{"compound": "otherwise H-covered 4H-SiC(000-1)", "system": "reaction CH3Cl(g) → CH3* + Cl* (dissociative adsorption) at two neighbouring top atoms (bare C and bare C), 0.98 nm² cell", "method": "rev-vdW-DF2//r²SCAN+rVV10", "remark": "r2SCAN+rVV10 missed its lab check on barriers; a higher saddle may lie on the way; a spin crossing wasn't calculated", "activation barrier relative to the adsorbed state [eV]": 0.78, "apparent activation energy (TS relative to the separated reactants) [eV]": 0.50, "E_a,rev [eV]": 4.15, "overall reaction barrier, maximum energy rise from any state to a subsequent state [eV]": 0.78}
{"compound": "InGaZnO4 (amorphous)", "system": "O atom (bonded to 2 Ga and 1 Zn; to 1 In, 2 Ga and 1 Zn without the defect; 2.62 Å from the defect) at an O vacancy (charge 0; the missing O was bonded to 2 Ga and 1 Zn; nearest metals Ga at 2.3 Å, Zn at 2.7 Å, Ga at 3.1 Å, Ga at 3.2 Å and Zn at 3.5 Å)", "method": "HSE06 on r²SCAN geometries", "remark": "such values missed their lab check; a learned potential made the glass; includes a lasting rearrangement of the glass", "oxygen-17 quadrupolar coupling C_Q [MHz]": 5.45}
{"compound": "reaction RuCp2* → Ru(Cp)* + (Cp)* on Ru(0001)", "method": "harmonic transition-state theory on rev-vdW-DF2", "remark": "this method missed its lab check on barriers; the saddle is mainly another motion than the bond's breaking", "log10 of the forward rate coefficient in s⁻¹ at 200 °C": 0.9, "log10 of the forward rate coefficient in s⁻¹ at 300 °C": 2.9, "log10 of the forward rate coefficient in s⁻¹ at 400 °C": 4.4, "log10(k_rev/s⁻¹) at 300 °C, per site at unit coverages": -18.1, "base-10 logarithm of the reactive sticking coefficient at 300 °C": -3.1}
{"compound": "CuAl", "space_group": "C2/m, monoclinic", "system": "vacancy on the Cu sublattice, 4i Wyckoff site of Cu, closest atom Al at a distance of 2.49 Å, unit cell with β = 125°", "method": "RPBE + defect scattering theory", "remark": "not checked against measurements", "Tr(Δρ_0)/(3c) (c → 0) [μΩ cm per at.%]": 2.59}
{"compound": "clean Si(001)-(2×1) surface", "system": "band of the Si-Si stretch of SiH2 bonded to Si (one mode per cell) at the reacting site after the step Si2H6(g) → Si2H5* + H* (at the two atoms of one dimer (bare Si and bare Ge)), slab model with a cell area of 2.4 nm²", "method": "r²SCAN+rVV10", "remark": "the product may have lower forms", "avg. bond length (stretching bonds) [Å]": 2.346, "Cartesian interatomic force constant along the bond [eV/Å²]": 9.3}
{"compound": "the transition state of the gas-phase insertion SiH2(CH3)2 + SiH2 → CH3SiH(CH3)SiH3", "system": "singlet path, step 2 of 2", "method": "ωB97X-D3(BJ)", "imag. freq. (abs. value) [cm-1]": 132, "sum of Hirshfeld atomic charges Σq over the fragment from reactant 1 [e]": 0.14}
{"compound": "amorphous Ga-Zn oxide (Ga:Zn = 1:1)", "system": "Zn atom (bonded to 4 O; 2.62 Å from the defect) at an O vacancy (charge +2; the missing O was bonded to 1 Ga and 3 Zn; nearest metals Ga at 2.5 Å, Zn at 2.6 Å, Zn at 2.7 Å, Zn at 2.8 Å and Ga at 3.6 Å)", "method": "r²SCAN", "remark": "such values missed their lab check; a learned potential made the glass; includes a lasting rearrangement of the glass", "⁶⁷Zn quadrupole coupling constant (C_Q) [MHz]": -19.6, "η_Q": 0.29}
{"compound": "an O vacancy near the interface of amorphous Hf0.5Zr0.5O2 on amorphous SiO2", "system": "5.6 Å into the amorphous Hf0.5Zr0.5O2 from interface 1, at a site bonded to 3 Zr", "method": "TASK", "remark": "one site in one model; not converged with the cell's size; the same calculation in HSE06 missed its lab check", "defect effective U parameter centered on charge state 0 [eV]": 0.25, "defect effective U parameter centered on charge state -1 [eV]": 0.21}
{"compound": "amorphous SiO2 with 4.1 OH/nm²", "system": "reaction O-[C5H13O2Si]* + MoF6 → O-MoF5* + [C5H13O2Si]F at a full inhibitor layer of trimethoxy(propyl)silane (bound by Si(nPr)(OMe)3 + H* → SiC5H13O2* + CH4O; 2.8 per nm²), less one molecule per cell,, surface cell area 1.45 nm², p = 10 Pa", "method": "transition-state theory on rev-vdW-DF2//r²SCAN+rVV10", "remark": "not checked against measurements; from a constrained structure, not a true saddle; one patch of a glass that a learned potential made; the slab has a lower form; with estimated vibrations", "log10 of the surface reaction rate constant relative to the adsorbed state, k in s⁻¹, T = 400 °C": -3.0}
{"compound": "Si(100)-(2×1), with one H on each dimer atom versus amorphous SiO2 with 4.1 OH per nm²", "system": "initial uptake of SiHCl3 with no inhibitor, precursor at 10 Pa", "method": "transition-state theory on r²SCAN+rVV10 (no better than guessing on published processes)", "remark": "this method missed its lab check on sticking probabilities; first steps on ideal surfaces, not a film's selectivity; one patch of a glass that a learned potential made; the limits are for a further step that takes 1 s or no time; the slab has a lower form; this approach missed its lab check on selectivity", "lower bound on log10 of the uptake rate on hydrogen-terminated silicon relative to SiO2 at 400 °C": -9.0, "lower bound on log10 of the uptake rate on hydrogen-terminated silicon relative to SiO2 at 500 °C": -7.5, "lower bound on log10 of the uptake rate on hydrogen-terminated silicon relative to SiO2 at 600 °C": -6.4, "upper limit of log10 selectivity (ratio of uptake rates) for H-terminated Si over SiO2 at 400 °C": -6.6, "upper limit of log10 selectivity (ratio of uptake rates) for H-terminated Si over SiO2 at 500 °C": -5.5, "upper limit of log10 selectivity (ratio of uptake rates) for H-terminated Si over SiO2 at 600 °C": -4.6}
{"compound": "bcc niobium", "system": "Zn–vacancy defect pair (Zn_Nb–V_Nb), at the energy minimum of the migration path", "method": "RPBE", "remark": "the same calculation in PBEsol missed its lab check", "relaxation volume [Å3]": -11.4}
{"compound": "bare Ru(0001) surface relative to amorphous HfO2 with 6.7 OH nm⁻²", "system": "initial uptake of tetrakis(dimethylamido)hafnium after the inhibitor bis(dimethylamino)dimethylsilane (100 Pa; a layer with a one-molecule gap in each cell wherever it stays), P_prec = 10 Pa", "method": "transition-state theory on rev-vdW-DF2//r²SCAN+rVV10 (no better than guessing on published processes)", "remark": "this method missed its lab check on sticking probabilities; first steps on ideal surfaces, not a film's selectivity; one patch of a glass that a learned potential made; this approach missed its lab check on selectivity; uptake on HfO2 may be too high; uptake on Ru(0001) is rough", "base-10 logarithm of the uptake rate on Ru(0001) relative to HfO2 at 150 °C": -6.1, "base-10 logarithm of the uptake rate on Ru(0001) relative to HfO2 at 250 °C": -7.0, "base-10 logarithm of the uptake rate on Ru(0001) relative to HfO2 at 350 °C": -7.3}
{"compound": "V_O plus 2 N replacing 2 neighboring O, near the a-Al2O3/a-InGa3Zn2O8 heterointerface", "system": "d_int = 0.3 Å (in a-InGa3Zn2O8, from interface #1)", "method": "TASK", "remark": "one site in one model; a metastable level in HSE06; includes a wider rearrangement of the stack; the same calculation in HSE06 missed its lab check", "+3/+2 CTL referenced to the VBM of amorphous InGa3Zn2O8 [eV]": 1.75, "+2/+1 CTL referenced to the VBM of amorphous InGa3Zn2O8 [eV]": 0.49}
{"compound": "reaction WOCl(g) → WCl(g) + O(g)", "method": "CCSD(T)//ωB97X-D3(BJ)", "remark": "not checked against measurements; some of this molecule's thresholds have a large triples correction", "bond dissociation energy (BDE) at 0 K [eV]": 7.62}
{"compound": "NiAl", "space_group": "Pm-3m", "system": "interstitial C", "method": "LAK + defect scattering theory", "remark": "not checked against measurements; another form has nearly the same energy", "dilute-limit defect resistivity per at.% [μΩ cm per at.%]": 8.70}
{"compound": "hydroxyl-covered monoclinic HfO2(-111) with OH densities of 2.3 nm⁻² (terminal) and 2.3 nm⁻² (bridging)", "system": "O atom (bonded to C and Si; accepting an H bond from O) of intact adsorbed (3-aminopropyl)triethoxysilane, adsorbed at an areal density of 0.76/nm²", "method": "r²SCAN on r²SCAN+rVV10 geometries", "remark": "partly dissociated, with a bond stretched by over 18%; a bond of the surface opens", "atoms-in-molecules (AIM) charge on O in the ground state [e]": -1.37, "Bader charge of O with the core hole (hole charge included) [e]": -0.79, "adsorbate Bader electron gain in the core-hole state (overstates charge transfer)": 0.16}
{"compound": "gaseous In(vinyl)3", "system": "name: trivinylindium", "method": "ωB97M-V without VV10//ωB97X-D3(BJ)", "μ [D]": 0.00}
{"compound": "reaction Ta((CH3)3CN)* → TaN* + CH3C(CH3)CH3* on N-terminated ε-TaN(10-11)", "method": "harmonic transition-state theory on RPBE//rev-vdW-DF2", "remark": "a lower path, on which other bonds change too, may exist; the barrier may be too low, as DFT didn't follow the whole path", "log10 of the forward rate coefficient in s⁻¹ at 200 °C": 3.7, "log10 of the forward rate coefficient in s⁻¹ at 300 °C": 5.4, "log10 of the forward rate coefficient in s⁻¹ at 400 °C": 6.6, "log10(k_rev/s⁻¹) at 300 °C, per site at unit coverages": -0.8}
{"compound": "H interstitial in amorphous Ga-Zn-O (Ga:Zn = 5:1)", "method": "HISS + transition-state theory with r²SCAN prefactors", "remark": "a learned potential made the glass; the activation energy is too high, to judge by measurements", "SD over samples of the activation energy for defect diffusion (charge +1, 100–400 °C) [eV]": 0.34}
{"compound": "clean (110) surface of tungsten", "system": "reaction MoCl5 → MoCl4* + Cl* at a full inhibitor layer of (dimethylamino)dimethyl(octyl)silane (bound by SiMe2(nOct)(NMe2) → SiC11H26N* + CH3*; 1.3 per nm²), less one molecule per cell,, surface cell area 1.48 nm², p = 10 Pa", "method": "transition-state theory on optB88-vdW//r²SCAN+rVV10", "remark": "not checked against measurements; from a constrained structure, not a true saddle; other bonds change too; the inhibitors move aside, over an unknown barrier; the product can fall back, so it assumes a further step that takes 1 s; with estimated vibrations", "log10(r_net / s⁻¹) per site at 250 °C, competing reactions neglected": 1.1, "log10(r_net / s⁻¹) per site at 400 °C, competing reactions neglected": 1.1, "log10(r_net / s⁻¹) per site at 550 °C, competing reactions neglected": 1.1}
{"compound": "RuAl (ruthenium aluminide)", "space_group": "Pm-3m, cubic", "system": "substrate-free layer, 1.9 nm thick, parallel to the (110) plane, thickness: 9 atomic layers, top-side adsorbate: ordered N at 7.9 atoms/nm², temperature: 300 K, transport direction: [1-10]", "method": "RPBE on rescaled r²SCAN geometries", "remark": "not checked against measurements; for the clean film: functionals differ widely on its moments", "ballistic conductance relative to the clean film along the same crystal direction": 0.769}
{"compound": "the aqueous cleavage of the Ga-O bond of Ga(OH)2(H2O)-OGa(OH)2(H2O) (a cluster model of Ga2O3) by OH⁻", "system": "3 further explicit waters, etchant at 1 mol/L, hydrolysis", "method": "PBE0-D3(BJ)/SMD//B3LYP-D4", "remark": "this method missed its lab check; the metal has fewer neighbors than in many solids, so may react far more easily than its film; the metal may hold too few waters; ωB97M-V's barriers on metals are below measured ones; forms with a further bridge, which can be much lower, were left out", "ΔG‡ at 25 °C (maximum rise in G from the reactants or any prior minimum) [kJ/mol]": 30.5, "log10 of the per-bond transition state theory rate in s⁻¹ at 25 °C in 1 M etchant": 7.4}
{"compound": "amorphous indium gallium zinc oxide with an atomic ratio of In:Ga:Zn = 10:1:1", "system": "hydroxyl's O at interstitial H (charge +1)", "method": "r²SCAN ΔSCF", "remark": "a learned potential made the glass; some sites aren't minima in HSE06; some sites include a lasting rearrangement of the glass", "O 1s binding energy shift scatter (1σ, 15 sites) [eV]": 0.46}
{"compound": "Si-doped tetragonal Hf0.5Zr0.5O2 (P42/nmc) with 6.25% of the cation sites substituted", "system": "epitaxially strained to the (111) plane of the polar phase at -3% biaxial strain, in its own lowest-energy orientation, single Hf15Zr15Si2O64 SQS", "method": "r²SCAN", "remark": "not checked against measurements; the tetragonal cell is distorted, and is tetragonal only on average", "one third of the trace of the optical dielectric tensor": 4.71}
{"compound": "gas-phase reaction ZnH(iPr) → ZnH2 + propene", "method": "CCSD(T)//PBE0-D3(BJ)", "remark": "not checked against measurements", "ΔH‡ (298 K), one step [kJ/mol]": 181.8}
{"compound": "Br-loss channel forming SeBr3⁻ in DEA to gaseous SeBr4", "method": "PBE0-D3(BJ)//ωB97X-D3(BJ)", "remark": "not checked against measurements", "minimum energy thermochemically required for the reaction at 0 K [eV]": -2.51}
{"compound": "an antiparallel bilayer of SnS2 midway between AbC AcB and AbC BaC stacking", "system": "sites lettered from the bottom, anions in capitals, doped by two symmetric gates, carriers at 300 K, atoms held fixed", "method": "rev-vdW-DF2", "remark": "not checked against measurements", "electronic free energy relative to AbC AcB stacking with 3×10¹³ electrons per cm² [meV per unit cell]": 17.22}
{"compound": "oxygen vacancy near the a-SiO2/a-InGaZnO4 interface (model 2)", "system": "0.4 Å deep in the a-SiO2 layer measured from interface 1, bonded to 2 In and 1 Si", "method": "HISS", "remark": "one site in one model; includes a wider rearrangement of the stack; the same calculation in HSE06 missed its lab check", "defect effective U parameter centered on charge state +1 [eV]": -0.29}
{"compound": "Al/Sc-terminated Al3Sc(111) with adsorbed CH3CCHC(CH3)O", "method": "rev-vdW-DF2", "d_min(C–Sc), adsorbate C to surface Sc [Å]": 2.29, "d_min(H–Sc), adsorbate H to surface Sc [Å]": 2.12, "d_min(C–Al), adsorbate C to surface Al [Å]": 2.15, "d_min(O–Al), adsorbate O to surface Al [Å]": 1.92, "d_min(O–Sc), adsorbate O to surface Sc [Å]": 2.12, "maximum C–C bond distance in the adsorbate [Å]": 1.54}
{"compound": "gas-phase dissociation HfCl3(dmp)⁻ → HfCl2(dmp)⁻ + Cl", "system": "dmp: 3-dimethylaminopropyl", "method": "ωB97M-V//ωB97X-D3(BJ)", "remark": "not checked against measurements", "dissociation energy D_0 [eV]": 5.23}
{"compound": "aqueous [HfF3(OH)3]²⁻", "system": "octahedral, singlet", "method": "ωB97M-V/SMD//B3LYP-D4 with no outer waters", "IAO charge on Hf [e]": 1.73, "mean IAO charge of the coordinated fluorine atoms [e]": -0.65, "average OH ligand charge (IAO) [e]": -0.59, "intrinsic atomic orbital (IAO) charge of the most positive hydrogen [e]": 0.379}
{"compound": "one V atom on free-standing pristine monolayer 1T-PtS2", "method": "r²SCAN+rVV10", "remark": "not checked against measurements", "permeation barrier across the sheet, referenced to the landing site [eV]": 1.93}